Compound  Symmetry  Method  Remark  Formation energy [eV/atom]
C1 Ga1 Ta2  R3m, no. 160  PET-MAD-S 1.6 (machine-learned potential)  -  -0.59
cobalt distannide  I4/mcm, no. 140  LDA  doubtful: it includes the strain energy of another functional's geometry  -0.15
Cu2 Pd3 Zn1  P-3m1, no. 164  SevenNet-l3i5 (machine-learned potential)  -  -0.32
pyrite-type palladium diselenide  -  PET-OMAD-S (machine-learned potential)  -  -0.30